DFT results

[HSE06] SnAg₈Sr₃ in Cm, Arᵢ⁰, 36-atom simulation cell, with respect to the elemental phases (remark: doubtful: it includes the strain energy of another functional's geometry): formation energy = 3.6 eV
[LDA] ordered In₀.₆Al₀.₄Sb in Imm2, (100) slab, 9.0 Å thin film: calculated Eg^dir = 0.802 eV